DFT results

Mg3La3Au2In (P31m), Zn substituting for Mg, 1 in 9
functional: r²SCAN
density of states within about 0.4 eV of the Fermi level: 0.700 states/eV per atom

YRu4Sn6 (I-42m, #121), Si(Sn) (site 1 of 2), 1/18 substitution
functional: HSE06
density of states within about 0.4 eV of the Fermi level: 0.424 states/eV per atom

SrAuSi (P3m1, #156)
functional: r²SCAN
density of states within about 0.4 eV of the Fermi level: 0.511 states/eV per atom

BaAuIn2Ge (Fmm2, #42)
functional: GGA-PBEsol
density of states within about 0.4 eV of the Fermi level: 0.358 states/eV per atom

Ca3PtPd2Ni6 (C2/m, #12), Au(Ni), 1/18 substitution
functional: r²SCAN
density of states within about 0.4 eV of the Fermi level: 0.710 states/eV per atom
spin polarisation near the Fermi level: -46.49 %
net spin moment of the cell: 8.06 μB
largest spin moment on one atom: 0.571 μB

Ca3GaN (Pm-3m), O substituting for N, 1 in 7
functional: r²SCAN
remark: doubtful: the average over energy may be far from the value at the Fermi level itself, and can even change the other way
density of states within about 0.4 eV of the Fermi level: 0.620 states/eV per atom

Y2ScGaN (P4/mmm, #123), neutral v(Ga), 30-atom supercell
functional: SCAN+rVV10
density of states within about 0.4 eV of the Fermi level: 0.650 states/eV per atom

Sc3Ir3BGe2 (P31m)
functional: r²SCAN-L
density of states within about 0.4 eV of the Fermi level: 0.305 states/eV per atom

NiO2F (C2221, #20)
functional: HSE06
density of states within about 0.4 eV of the Fermi level: 0.331 states/eV per atom

Zr2TiNb3N6 (P3m1), neutral Ti-on-Nb antisite (site 2 of 3), 48-atom cell
functional: r²SCAN+SOC
density of states within about 0.4 eV of the Fermi level: 0.364 states/eV per atom

TiNb3S6 (P6322, #182)
functional: MS-B86bl
density of states within about 0.4 eV of the Fermi level: 0.282 states/eV per atom
spin polarisation near the Fermi level: 84.48 %
largest spin moment on one atom: 0.832 μB

BaIr4Ge6 (I-42m, #121)
functional: HSE06
density of states within about 0.4 eV of the Fermi level: 0.172 states/eV per atom

Zr2CuS4 (I41/amd, #141), neutral v(S), 28-atom supercell
functional: r²SCAN
density of states within about 0.4 eV of the Fermi level: 0.435 states/eV per atom

Ca2InGaN2 (P4mm, #99), neutral H(i), 24-atom supercell
functional: LDA
remark: doubtful
density of states within about 0.4 eV of the Fermi level: 0.104 states/eV per atom

La2Pd4P3 (C2, #5)
functional: HSE06
density of states within about 0.4 eV of the Fermi level: 0.178 states/eV per atom

triclinic copper(II) tungstate (P-1, #2), Ru(Cu), 1/4 substitution
functional: r²SCAN
remark: not the ground state
density of states within about 0.4 eV of the Fermi level: 0.316 states/eV per atom
spin polarisation near the Fermi level: -96.04 %
net spin moment of the cell: 3 μB
largest spin moment on one atom: 1.004 μB